Calculated properties

[HSE] zinc-blende GaP, Pt interstitial defect, with the pure elements as reservoirs (remark: a lower state may be missing; a hybrid suits this metal reservoir poorly; not checked against measurements): formation energy with Fermi level in mid gap = 1.79 eV, most stable charge with Fermi level in mid gap = 0.00 e, formation energy with Fermi level at valence band top (charge +2) = 1.38 eV, formation energy with Fermi level at valence band top (charge +1) = 1.42 eV, formation energy with Fermi level at valence band top (charge 0) = 1.79 eV
[binary-encounter-Bethe (BEB) theory on G0W0 levels//ωB97X-D3(BJ)] gaseous GeCl2Br, name: bromodichlorogermyl radical (remark: not checked against measurements): total electron-impact ionization cross section at 70 eV = 14.2 Å², total electron-impact ionization cross section at 100 eV = 13.4 Å², total electron-impact ionization cross section at 200 eV = 10.0 Å², total electron-impact ionization cross section at 500 eV = 5.63 Å², total electron-impact ionization cross section at 1000 eV = 3.34 Å²
[rev-vdW-DF2] Ni(dmap)2 adsorbed on Al/Ni-terminated NiAl(110) precovered with 1.2 dmap per nm², 1.64 nm² cell, dmap: 1-dimethylamino-2-propoxide (remark: this method missed its lab check on clean surfaces; the layer has a lower arrangement that the search missed; the search may have missed a lower arrangement of the layer): adsorption energy (negative if bound) = -1.60 eV, change in adsorption energy from the clean surface (positive if weaker) = 0.43 eV
[r²SCAN] amorphous In-Ga mixed oxide with a molar In-to-Ga ratio of 2:1, 12 non-hydroxyl O atoms (those within 4 Å of the defect) at interstitial H (charge +1; as a hydroxyl; nearest metals Ga at 2.5 Å, In at 2.7 Å, In at 2.8 Å, Ga at 3.1 Å and In at 3.1 Å) (remark: not checked against measurements; a learned potential made the glass; includes a lasting rearrangement of the glass; without the cell's charged background, about 0.2 eV higher per unit of positive charge): mean initial-state O 1s binding-energy shift (relative to the same atoms without the defect) = 0.02 eV